Simulation summary

Na2PuZr2S6 (C2/m, No. 12)
functional: r²SCAN
magnetic moment per atom: 0.00 μB per atom

LaNiPd (Immm, No. 71)
functional: r²SCAN
orbital-resolved DOS at E_F for La 5d (eV⁻¹ per La atom): 0.51
orbital-resolved DOS at E_F for La 4f (eV⁻¹ per La atom): 0.047
orbital-resolved DOS at E_F for Ni 3d (eV⁻¹ per Ni atom): 0.78
orbital-resolved DOS at E_F for Pd 4d (eV⁻¹ per Pd atom): 0.30

Tl3NpSn2Te6 (C2/m, No. 12)
functional: r2SCAN+rVV10
mean Bader basin volume V_Bader of Tl: 31.8 Å3
mean Bader basin volume V_Bader of Np: 22.7 Å3
mean Bader basin volume V_Bader of Sn: 24.7 Å3
mean Bader basin volume V_Bader of Te: 40.2 Å3

LiGeBS4 (I-4)
functional: r²SCAN
splitting of the top two valence bands: 0.36 eV

La4Ag2N (P21/m, No. 11)
functional: r²SCAN
atomic volume: 30.3 Å³/atom

MgFeRh2 (P4/mmm, No. 123)
functional: r²SCAN
CIE L*: 83
CIELAB a*: -2
b* value: 3
C* (CIELAB color): 3

K3Tl3CaBr8 (R-3m, No. 166)
functional: r2SCAN+rVV10
atomic volume: 37.3 Å³/atom

Ag3TcBr2F6 (C2/m)
functional: r²SCAN
magnetic moment per atom: 0.17 μB per atom

Ca2Pd2Zn3 (C2/m, No. 12)
functional: r²SCAN
stiffness matrix element C11: 67.9 GPa
stiffness matrix element C12: 44.2 GPa
stiffness matrix element C13: 35.6 GPa
stiffness matrix element C22: 117 GPa
stiffness matrix element C23: 78.3 GPa
stiffness matrix element C33: 93.2 GPa

Y2PdPt2 (P4/mbm, No. 127)
functional: r²SCAN
V_zz at the Y nucleus: 5.66 ×10²¹ V/m²
Y quadrupolar asymmetry parameter η_Q: 0.88
V_zz at the Pd nucleus: 7.04 ×10²¹ V/m²
Pd quadrupolar asymmetry parameter η_Q: 0.00
magnitude of C_Q(Pd): 112 MHz
Pd NQR frequency ν_NQR (highest line): 33.7 MHz

La4AuBr5 (C2/m, No. 12)
functional: r2SCAN+rVV10
Drude plasma frequency: 1.68 eV
square root of the mean-square Fermi velocity: 2.86 ×10⁵ m/s
interconnect figure of merit ρλ: 53.0 ×10⁻¹⁶ Ω m²
minimum plasma energy ħω_p: 0.69 eV
maximum plasma frequency: 2.07 eV
electrical resistivity times electron mean free path (ρ·λ) for transport along the best axis: 36.9 ×10⁻¹⁶ Ω m²

TiPt2 (Cmcm, No. 63)
functional: r²SCAN
average interband ε₂ between 800 and 2500 nm: 31